{"formula": "Ta solute at the Σ5 (210)[001] STGB in bcc Mo", "case": "substituting for Mo, 1.13 solute atoms per nm²", "xc": "PBEsol + Landauer transport", "remark": "the same calculation in r2SCAN missed its lab check on pure metals' clean boundaries; may not be converged", "ΔRA relative to the clean boundary [fΩ m²]": -0.002, "specific resistance [fΩ m²]": 0.906, "mean electron reflectivity [%]": 53.1, "Landauer conductance per unit area [×10¹⁵ S/m²]": 0.5868}
{"formula": "fcc Cu bicrystal with an asymmetric 52.2° Σ75 boundary (3 -4 0)∥(2 -11 10) and interstitial C at the boundary", "case": "site ranked 64 of 70 from the most stable by a learned potential, 1.04 solute atoms per nm²", "xc": "r2SCAN + Landauer transport", "remark": "this method missed its lab check on pure metals' clean boundaries; may depend on the cell's size; may not be converged", "ΔRA relative to the clean boundary [fΩ m²]": 0.067, "specific resistance [fΩ m²]": 0.263, "mean electron reflectivity [%]": 23.5, "Landauer conductance per unit area [×10¹⁵ S/m²]": 0.8937}